1. NaZn4As3 [R-3m]: HSE06 + spin-orbit coupling σaa/τ at zero doping and T = 300 K 9.3e-06 ×10¹⁸ per Ω m s, intrinsic c-axis conductivity per unit relaxation time (σc/τ) at T = 300 K 3.2e-06 ×10¹⁸ per Ω m s
2. tetragonal BaSrCu2S2F2 [P4mm]: r2SCAN + spin-orbit coupling undoped electrical conductivity over relaxation time at 900 K 4.4e-05 ×10¹⁸ per Ω m s